First-principles data

LDA predicts that wurtzite-type GaN with scandium substituted on 41.7% of the cation sites ((0001) film at -2% biaxial strain, one quasi-random Ga28Sc20N48 cell, uniform polarization reversal through the layered hexagonal structure) has a switched charge density along c divided by two (P_s) of 124.6 μC cm⁻². GGA-PBEsol gives wurtzite-type Al0.67Sc0.33N with yttrium substituted on 8.33% of the cation sites ((0001) film at 0% biaxial strain, one quasi-random Al28Sc16Y4N48 cell, uniform polarization reversal through the layered hexagonal structure) a switched charge density along c divided by two (P_s) of 98.9 μC cm⁻². GGA-PBEsol predicts that wurtzite-type GaN with scandium substituted on 8.33% of the cation sites ((0001) film at 0% biaxial strain, one quasi-random Ga44Sc4N48 cell, uniform polarization reversal through the layered hexagonal structure) has a switched charge density along c divided by two (P_s) of 130.1 μC cm⁻². r²SCAN+rVV10 gives wurtzite-type GaN with gadolinium substituted on 8.33% of the cation sites ((0001) film at -3% biaxial strain, one quasi-random Ga44Gd4N48 cell, uniform polarization reversal through the layered hexagonal structure) a switched charge density along c divided by two (P_s) of 140.6 μC cm⁻², a mean anion–cation relative displacement of 1.385 Å and a path-averaged Z* per anion of -2.88 e. GGA-PBEsol gives wurtzite-type AlN with scandium substituted on 33.3% of the cation sites ((0001) film at -2% biaxial strain, one quasi-random Al32Sc16N48 cell, uniform polarization reversal through the layered hexagonal structure) a switched charge density along c divided by two (P_s) of 122.1 μC cm⁻². GGA-PBEsol predicts that wurtzite Al0.75Sc0.25N with Y on 8.33% of the cation sites ((0001) film at -1% biaxial strain, one quasi-random Al32Sc12Y4N48 cell, uniform polarization reversal through the layered hexagonal structure) has a switched charge density along c divided by two (P_s) of 113.7 μC cm⁻². r²SCAN+rVV10 gives wurtzite-type GaN with scandium substituted on 50% of the cation sites ((0001) film at 0% biaxial strain, one quasi-random Ga24Sc24N48 cell, uniform polarization reversal through the layered hexagonal structure) a switched charge density along c divided by two (P_s) of 100.7 μC cm⁻², a mean anion–cation relative displacement of 1.024 Å and a path-averaged Z* per anion of -3.10 e. GGA-PBEsol gives wurtzite Al0.75Sc0.25N with Y on 4.17% of the cation sites (stress-free, one quasi-random Al34Sc12Y2N48 cell, uniform polarization reversal through the layered hexagonal structure) a switched charge density along c divided by two (P_s) of 112.2 μC cm⁻². LDA gives wurtzite-type AlN with gallium substituted on 16.7% of the cation sites (stress-free, one quasi-random Al40Ga8N48 cell, uniform polarization reversal through the layered hexagonal structure) a switched charge density along c divided by two (P_s) of 136.8 μC cm⁻². LDA gives wurtzite-type ZnO with magnesium substituted on 50% of the cation sites (stress-free, one quasi-random Zn24Mg24O48 cell, uniform polarization reversal through the layered hexagonal structure) a switched charge density along c divided by two (P_s) of 82.7 μC cm⁻². GGA-PBEsol gives wurtzite AlN with Y on 16.7% of the cation sites ((0001) film at 0% biaxial strain, one quasi-random Al40Y8N48 cell, uniform polarization reversal through the layered hexagonal structure) a switched charge density along c divided by two (P_s) of 119.0 μC cm⁻². r²SCAN+rVV10 predicts that wurtzite-type AlN with scandium substituted on 41.7% of the cation sites ((0001) film at +1% biaxial strain, one quasi-random Al28Sc20N48 cell, uniform polarization reversal through the layered hexagonal structure) has a switched charge density along c divided by two (P_s) of 93.4 μC cm⁻², a mean anion–cation relative displacement of 0.889 Å and a path-averaged Z* per anion of -3.10 e.